According to HSE06 ΔSCF on r2SCAN+rVV10 geometries, a surface Hf atom (bonded to 5 O; 0.8 Å below the surface's top heavy atom) of bare amorphous HfO2 (remark: its lab check passed, but had no case like this; one small patch, and a learned potential made the glass; less sure for a transition metal in a compound) has a core-level Hf 4f7/2 binding-energy shift (relative to the substrate's own line) of -0.50 eV.
At the PBEsol ΔSCF on r2SCAN+rVV10 geometries level, a Hf atom (in CHCl2HfO2; bonded to 2 O and 2 Cl, and to 2 O of the surface) of the adsorbed product of the step O-HfCl3* + HCOOH → O-HfCl2(O2CH)* + HCl (earlier: HfCl4 binds at O-H and loses Cl as HCl) on α-cristobalite SiO2(101) with 4.9 single silanols per nm² (coverage 0.61 per nm²) (remark: not checked against measurements; the product may have lower forms; less sure for a transition metal in a compound) shows a core-level Hf 4f7/2 binding-energy shift (relative to Hf bonded to 4 Cl in gaseous HfCl4) of -0.94 eV.